{"formula": "scandium beryllium silicide ScBeSi", "sg": "P6_3/mmc", "xc": "DFT-PBEsol", "intrinsic resistivity at 300 K [μΩ·cm]": 16.5}
{"formula": "copper iridium telluride CuIrTe2", "sg": "P-3m1", "xc": "DFT-PBEsol", "intrinsic resistivity at 300 K [μΩ·cm]": 25.4}
{"formula": "intermetallic NbW3", "sg": "Fm-3m", "xc": "DFT (r2SCAN)", "intrinsic resistivity at 300 K [μΩ·cm]": 4.7}
{"formula": "scandium zirconium nitride Sc6Zr2N7", "sg": "Fm-3m", "xc": "DFT (r2SCAN)", "intrinsic resistivity at 300 K [μΩ·cm]": 19.6}
{"formula": "lithium copper antimonide LiCuSb", "sg": "F-43m", "xc": "DFT-PBEsol", "intrinsic resistivity at 300 K [μΩ·cm]": 7.7}
{"formula": "cesium potassium bromide CsK8Br", "sg": "R3m", "xc": "DFT-PBEsol", "intrinsic resistivity at 300 K [μΩ·cm]": 11.1}
{"formula": "rock-salt ScSe", "sg": "Fm-3m", "xc": "DFT-PBEsol", "intrinsic resistivity at 300 K [μΩ·cm]": 40.7}
{"formula": "TaNb", "sg": "Pm-3m", "xc": "DFT (r2SCAN)", "intrinsic resistivity at 300 K [μΩ·cm]": 16.4, "measured": "Nb0.5Ta0.5 (alloy, Im-3m): resistivity = 16.66 μΩ cm (300 K, drawn wire)"}
{"formula": "Sc12C5S7", "sg": "P-31m", "xc": "DFT-PBEsol", "intrinsic resistivity at 300 K [μΩ·cm]": 28.0}
{"formula": "lithium platinum arsenide Li2PtAs", "sg": "F-43m", "xc": "DFT (r2SCAN)", "intrinsic resistivity at 300 K [μΩ·cm]": 49.4}
{"formula": "Ag3Au2In", "sg": "R32", "xc": "DFT (r2SCAN)", "intrinsic resistivity at 300 K [μΩ·cm]": 8.4}
{"formula": "scandium bismuth selenide Sc8Bi7Se", "sg": "Fm-3m", "xc": "DFT (r2SCAN)", "intrinsic resistivity at 300 K [μΩ·cm]": 28.0}